Calculated properties

* H_i in the interfacial region of SiO2 on Ge(001), depth of 2.4 Å in amorphous SiO2 from interface 2, 1 O neighbor(s) in charge state +1, 1 H neighbor(s) in charge state -1: DFT-HSE06 (remark: one site in one model; one charge is only metastable; the defect moves or rebonds away from this site; this method missed its lab check) defect level for the vertical transition from charge 0 to -1, measured from the germanium valence band edge 0.26 eV, relaxation energy after the vertical transition from charge 0 to -1 0.40 eV, mass-weighted structural difference between the equilibrium geometries in charge states 0 and -1 4.7 amu^½ Å
* V_Ge near the HfO2/Ge(001) interface, 4-fold Ge-coordinated site in Ge, 1.8 Å away from interface 1, where the upper Ge(001) face meets HfO2: DFT-HSE06 (remark: one site in one model; one charge is only metastable; includes a wider rearrangement of the stack; not converged with the cell's size; this method missed its lab check; includes rebonding) defect level for the vertical transition from charge -3 to -2, measured from the germanium valence band edge 0.81 eV, relaxation energy after the vertical transition from charge -3 to -2 1.26 eV, mass-weighted structural difference between the equilibrium geometries in charge states -2 and -3 29.4 amu^½ Å